At the HSE06 level, the (311) face of L12 Pt3Sn in Pm-3m (4.8 Å film) (remark: doubtful: it includes the strain energy of another functional's geometry) shows a specific surface energy of 1.61 J/m².